Simulation summary

Q: What does PBEsol give for In4NSb3 (Pmm2)?
A: The DOS within ~0.2 eV of E_F is 0.143 states/eV per atom.